DFT results

r²SCAN predicts that a free-standing 2D crystal of WS$_2$ (two layers, turned 180°, S over W) has a VBM depth below vacuum of 5.45 eV.
DFT-LDA predicts that a free-standing 2D crystal of Bi$_2$Se$_2$Te (two layers, parallel, Se over Se) has a VBM depth below vacuum of 5.92 eV.